DFT results

We ran r²SCAN on an O atom (bonded to 1 In, 1 Ga and 2 Zn; 2.62 Å from the defect) at interstitial H (charge +1; as a hydroxyl; nearest metals Ga at 2.5 Å, In at 2.6 Å, Zn at 2.7 Å, In at 2.8 Å and Ga at 2.8 Å) in amorphous In-Ga-Zn oxide (In:Ga:Zn = 2:3:1) (remark: not checked against measurements; a learned potential made the glass; without the cell's charged background, about 0.2 eV higher per unit of positive charge; with the core hole its sign may differ) and found that its O 1s BE shift (initial state only) vs. mean O BE of the defect-free film is 0.47 eV and its ΔEB(O 1s, initial state) with respect to the same site in the defect-free cell is 0.27 eV. When an O atom (bonded to 3 In and 1 Zn; 2.62 Å from the defect) at interstitial H (charge -1; as H on metal; nearest metals Zn at 1.6 Å, Zn at 1.9 Å, In at 2.0 Å, Zn at 2.2 Å and In at 3.4 Å) in amorphous In-Ga-Zn oxide (In:Ga:Zn = 5:1:6) is calculated with r²SCAN (remark: not checked against measurements; a learned potential made the glass; usually not the lowest form at this charge; without the cell's charged background, about 0.2 eV higher per unit of positive charge; with the core hole its sign may differ), the O 1s BE shift (initial state only) vs. mean O BE of the defect-free film is 0.07 eV and the ΔEB(O 1s, initial state) with respect to the same site in the defect-free cell is -0.18 eV. We ran r²SCAN on an O atom (bonded to 4 In; 3.78 Å from the defect) at an O vacancy holding one H (charge -1; as H on metal; the missing O was bonded to 1 In, 1 Ga and 1 Zn; nearest metals In at 1.7 Å, Ga at 1.8 Å, Ga at 2.7 Å, Ga at 3.1 Å and In at 3.7 Å) in amorphous In-Ga-Zn-O (In:Ga:Zn = 3:2:1) (remark: not checked against measurements; a learned potential made the glass; metals trap two of the electrons, and in HSE06 such forms are almost never as stable as charge +1; includes a lasting rearrangement of the glass; without the cell's charged background, about 0.2 eV higher per unit of positive charge; with the core hole its sign may differ) and found that its O 1s BE shift (initial state only) vs. mean O BE of the defect-free film is -0.45 eV and its ΔEB(O 1s, initial state) with respect to the same site in the defect-free cell is 0.08 eV. When an O atom (bonded to 1 In, 1 Ga and 1 Zn; 2.77 Å from the defect) at an O vacancy with one H 3.9 Å away (charge -1; as H on metal; the missing O was bonded to 1 Ga and 3 Zn; the metals nearest to the vacant site are Ga at 1.6 Å, Zn at 1.6 Å, Ga at 2.0 Å, Ga at 3.2 Å and Ga at 3.3 Å) in amorphous In-Ga-Zn-O (In:Ga:Zn = 1:3:2) is calculated with r²SCAN (remark: not checked against measurements; a learned potential made the glass; it may ionize in a larger cell; metals trap two of the electrons, and in HSE06 such forms are almost never as stable as charge +1; without the cell's charged background, about 0.2 eV higher per unit of positive charge; with the core hole its sign may differ), the O 1s BE shift (initial state only) vs. mean O BE of the defect-free film is -0.83 eV and the ΔEB(O 1s, initial state) with respect to the same site in the defect-free cell is -0.19 eV. When an O atom (bonded to 3 In; 3.28 Å from the defect) at an O vacancy holding one H (charge +1; as H on metal; the missing O was bonded to 1 In and 2 Ga; nearest metals Ga at 1.9 Å, In at 2.3 Å, Ga at 2.8 Å, In at 3.5 Å and In at 3.6 Å) in a-InGaO (In:Ga = 1:1) is calculated with r²SCAN (remark: not checked against measurements; a learned potential made the glass; without the cell's charged background, about 0.2 eV higher per unit of positive charge; with the core hole its sign may differ), the O 1s BE shift (initial state only) vs. mean O BE of the defect-free film is -0.27 eV and the ΔEB(O 1s, initial state) with respect to the same site in the defect-free cell is 0.15 eV. When an O atom (bonded to 2 Ga and 1 Zn; 3.39 Å from the defect) at interstitial H (charge -1; as H on metal; nearest metals Ga at 1.6 Å, Zn at 1.9 Å, Ga at 3.0 Å, Ga at 3.2 Å and Ga at 3.2 Å) in amorphous Ga-Zn oxide (Ga:Zn = 5:1) is calculated with r²SCAN (remark: not checked against measurements; a learned potential made the glass; usually not the lowest form at this charge; without the cell's charged background, about 0.2 eV higher per unit of positive charge; with the core hole its sign may differ), the O 1s BE shift (initial state only) vs. mean O BE of the defect-free film is 0.05 eV and the ΔEB(O 1s, initial state) with respect to the same site in the defect-free cell is -0.06 eV. When an O atom (bonded to 3 In and 1 Ga; 3.83 Å from the defect) at interstitial H (charge +1; as a hydroxyl; nearest metals Ga at 2.4 Å, Ga at 2.4 Å, Ga at 2.4 Å, In at 2.8 Å and In at 2.9 Å) in a-InGaO (In:Ga = 2:1) is calculated with r²SCAN (remark: not checked against measurements; a learned potential made the glass; without the cell's charged background, about 0.2 eV higher per unit of positive charge; with the core hole its sign may differ), the O 1s BE shift (initial state only) vs. mean O BE of the defect-free film is 0.37 eV and the ΔEB(O 1s, initial state) with respect to the same site in the defect-free cell is 0.15 eV. We ran r²SCAN on an O atom (bonded to 2 Ga and 1 Zn; 3.48 Å from the defect) at interstitial H (charge -1; as a hydroxyl; nearest metals Zn at 2.3 Å, Zn at 2.4 Å, Ga at 2.6 Å, Zn at 2.6 Å and In at 3.0 Å) in amorphous In-Ga-Zn-O (In:Ga:Zn = 1:3:6) (remark: not checked against measurements; a learned potential made the glass; metals trap two of the electrons, and in HSE06 such forms are almost never as stable as charge +1; includes a lasting rearrangement of the glass; without the cell's charged background, about 0.2 eV higher per unit of positive charge; with the core hole its sign may differ) and found that its O 1s BE shift (initial state only) vs. mean O BE of the defect-free film is 0.21 eV and its ΔEB(O 1s, initial state) with respect to the same site in the defect-free cell is -0.34 eV. We ran r²SCAN on an O atom (bonded to 1 Ga and 3 Zn; 3.69 Å from the defect) at interstitial H (charge -1; as a hydroxyl; nearest metals Ga at 2.2 Å, Ga at 2.5 Å, Zn at 2.6 Å, Zn at 2.6 Å and Zn at 2.9 Å) in a-GaZnO (Ga:Zn = 1:5) (remark: not checked against measurements; a learned potential made the glass; it may ionize in a larger cell; metals trap two of the electrons, and in HSE06 such forms are almost never as stable as charge +1; without the cell's charged background, about 0.2 eV higher per unit of positive charge; with the core hole its sign may differ) and found that its O 1s BE shift (initial state only) vs. mean O BE of the defect-free film is 0.42 eV and its ΔEB(O 1s, initial state) with respect to the same site in the defect-free cell is 0.08 eV. When an O atom (bonded to 1 In and 2 Zn; 2.52 Å from the defect) at an O vacancy with one H 2.0 Å away (charge -1; as H on metal; the missing O was bonded to 1 In and 3 Zn; the metals nearest to the vacant site are In at 1.6 Å, Zn at 1.9 Å, Zn at 2.1 Å, Zn at 2.6 Å and Zn at 3.3 Å) in a-InZnO (In:Zn = 1:1) is calculated with r²SCAN (remark: not checked against measurements; a learned potential made the glass; it may ionize in a larger cell; metals trap two of the electrons, and in HSE06 such forms are almost never as stable as charge +1; without the cell's charged background, about 0.2 eV higher per unit of positive charge; with the core hole its sign may differ), the O 1s BE shift (initial state only) vs. mean O BE of the defect-free film is -0.40 eV and the ΔEB(O 1s, initial state) with respect to the same site in the defect-free cell is -0.36 eV. We ran r²SCAN on an O atom (bonded to 2 In and 1 Zn; 2.78 Å from the defect) at an O vacancy (charge 0; the missing O was bonded to 2 In and 1 Zn; nearest metals Zn at 1.6 Å, In at 1.7 Å, In at 1.8 Å, In at 3.3 Å and Zn at 3.6 Å) in a-InZnO (In:Zn = 1:2) (remark: not checked against measurements; a learned potential made the glass; with the core hole its sign may differ) and found that its O 1s BE shift (initial state only) vs. mean O BE of the defect-free film is 0.03 eV and its ΔEB(O 1s, initial state) with respect to the same site in the defect-free cell is 0.18 eV. When an O atom (bonded to 2 In and 1 Ga; 2.84 Å from the defect) at an O vacancy holding two H (charge +2; as one H on metal and a hydroxyl; the missing O was bonded to 2 In and 1 Ga; nearest metals Ga at 1.9 Å, In at 2.3 Å, In at 2.4 Å, In at 3.4 Å and Ga at 3.5 Å) in a-InGaO (In:Ga = 1:2) is calculated with r²SCAN (remark: not checked against measurements; a learned potential made the glass; includes a lasting rearrangement of the glass; without the cell's charged background, about 0.2 eV higher per unit of positive charge; with the core hole its sign may differ), the O 1s BE shift (initial state only) vs. mean O BE of the defect-free film is -0.45 eV and the ΔEB(O 1s, initial state) with respect to the same site in the defect-free cell is 0.08 eV. We ran r²SCAN on an O atom (bonded to 3 Ga; 1.46 Å from the defect) at an O vacancy (charge +2; the missing O was bonded to 3 Ga; nearest metals Ga at 1.7 Å, Ga at 2.1 Å, Ga at 2.2 Å, Ga at 2.5 Å and Ga at 3.3 Å) in amorphous In-Ga oxide (In:Ga = 1:5) (remark: not checked against measurements; a learned potential made the glass; without the cell's charged background, about 0.2 eV higher per unit of positive charge; with the core hole its sign may differ) and found that its O 1s BE shift (initial state only) vs. mean O BE of the defect-free film is 0.35 eV and its ΔEB(O 1s, initial state) with respect to the same site in the defect-free cell is 0.61 eV. When an O atom (bonded to 3 Ga; 3.26 Å from the defect) at an O vacancy (charge +2; the missing O was bonded to 3 Ga; nearest metals Ga at 2.4 Å, Ga at 2.7 Å, Ga at 2.8 Å, Ga at 3.0 Å and Ga at 3.0 Å) in amorphous Ga2O3 is calculated with r²SCAN (remark: not checked against measurements; a learned potential made the glass; without the cell's charged background, about 0.2 eV higher per unit of positive charge; with the core hole its sign may differ), the O 1s BE shift (initial state only) vs. mean O BE of the defect-free film is 0.08 eV and the ΔEB(O 1s, initial state) with respect to the same site in the defect-free cell is -0.03 eV. When an O atom (bonded to 1 Ga and 3 Zn; 2.94 Å from the defect) at an O vacancy (charge 0; the missing O was bonded to 1 In, 1 Ga and 2 Zn; nearest metals Zn at 1.8 Å, In at 1.9 Å, Zn at 1.9 Å, Ga at 2.5 Å and Zn at 3.4 Å) in amorphous In-Ga-Zn oxide (In:Ga:Zn = 1:1:2) is calculated with r²SCAN (remark: not checked against measurements; a learned potential made the glass; with the core hole its sign may differ), the O 1s BE shift (initial state only) vs. mean O BE of the defect-free film is 0.45 eV and the ΔEB(O 1s, initial state) with respect to the same site in the defect-free cell is 0.05 eV. We ran r²SCAN on an O atom (bonded to 1 In, 1 Ga and 1 Zn; 3.44 Å from the defect) at an O vacancy holding one H (charge +1; as H on metal; the missing O was bonded to 2 Ga; nearest metals Ga at 1.8 Å, Ga at 2.4 Å, Zn at 2.7 Å, Ga at 2.9 Å and Zn at 3.0 Å) in amorphous In-Ga-Zn oxide (In:Ga:Zn = 1:4:1) (remark: not checked against measurements; a learned potential made the glass; without the cell's charged background, about 0.2 eV higher per unit of positive charge; with the core hole its sign may differ) and found that its O 1s BE shift (initial state only) vs. mean O BE of the defect-free film is -0.33 eV and its ΔEB(O 1s, initial state) with respect to the same site in the defect-free cell is 0.10 eV.